Simulation summary

Calculations on the (010) face of monoclinic VRbCl₆ (C2/m) (film thickness 13.8 Å) with HSE06 hybrid DFT yield an E_vac − E_CBM of 6.11 eV.
With r2SCAN meta-GGA, we obtain for a Fe(Zn) center (site 1 of 3) in monoclinic ordered Hg₀.₄Zn₀.₆Se₀.₆Te₀.₄ (Cm) (site fraction 1/9) a total magnetic moment per cell of 4 Bohr magnetons and a largest atomic spin magnetic moment of 3.374 Bohr magnetons.
With DD-r²SCANH, we obtain for orthorhombic strontium dioxide (SrO₂) (Cmcm) a computed largest energy gap near the Fermi level of 6.596 eV and a computed highest occupied to lowest unoccupied eigenvalue gap of 6.596 eV.
With r2SCAN meta-GGA, we obtain for monoclinic ordered Sn₀.₂₅Ge₀.₇₅C (Cm) a formation enthalpy of 0.61 eV/atom.
Calculations on an Au(Si)⁰ center in tetragonal Al₄Au₂YSi (P4/nmm) (calculated in a cell of 32 atoms) with r²SCAN+SOC yield an electronic density of states near the Fermi level (within about 0.4 eV) of 0.239 states/eV per atom.
Calculations on the (11-20) surface of Ba2Pt2Al (R-3m) (8.7 Å film) with HSE06 hybrid DFT (remark: doubtful: it includes the strain energy of another functional's geometry) yield a surface energy γ of 0.60 J/m2.
Calculations on tetragonal ordered HgSe₀.₂₅Te₀.₇₅ (P4̄m2) with r2SCAN meta-GGA yield a length of lattice vector a of 4.628 Å and a c lattice constant of 12.75 Å.
With AM05, we obtain for orthorhombic lithium permanganate (LiMnO₄) (Cmcm) a computed largest energy gap near the Fermi level of 1.518 eV and a computed highest occupied to lowest unoccupied eigenvalue gap of 1.518 eV.
With r2SCAN meta-GGA, we obtain for a neutral F vacancy in Hg2Zn2OF6 (Fd-3m) (44-atom cell, from the pure elements) a ΔE_f of 3.61 eV.
Calculations on mitrofanovite Pt₃Te₄ (R3̄m) with PET-MAD-S 1.6 (machine-learned potential) yield a formation enthalpy of -0.42 eV/atom.
With rev-vdW-DF2, we obtain for Ca substituting for Sc in K2ScRuO6 (Fm-3m) (1 in 4) (remark: doubtful: it includes the strain energy of another functional's geometry) a substitutional energy of 3.45 eV.
With MACE-MPA-0 (machine-learned potential), we obtain for hexagonal Al₂Fe₆B (P6̄2m) a formation enthalpy of -0.19 eV/atom.
With DFT (PBEsol), we obtain for beta-NiB₄O₇ a largest atomic spin magnetic moment of 1.599 Bohr magnetons.
With DFT (PBEsol), we obtain for monoclinic ordered Mg₀.₅Cd₀.₂₅Hg₀.₂₅Se (Cm) a Voigt–Reuss–Hill shear modulus of 14.70 GPa, a polycrystalline Young's modulus (Hill) of 40.12 GPa, a highest zone-center phonon frequency of the computed cell of 288.5 cm^-1, a mixing energy relative to MgCdSe₂ and MgHgSe₂ in the Cm structure of 0.490 meV per atom, a Poisson's ratio (Hill) of 0.365 and a polycrystalline longitudinal sound velocity of 3.660 km s⁻¹.
Calculations on orthorhombic Al₆Ag₆YLa₂ (Fmmm) with TM (remark: doubtful: it includes the strain energy of another functional's geometry) yield a mixing energy relative to YAg₂Al₂ and LaAg₂Al₂ in the I4/mmm structure of 0.393 meV per atom.
With optB88-vdW, we obtain for tetragonal Ir₃Fe (P4/mmm) an electronic density of states near the Fermi level (within about 0.4 eV) of 1.119 states/eV per atom and a largest atomic spin magnetic moment of 2.140 Bohr magnetons.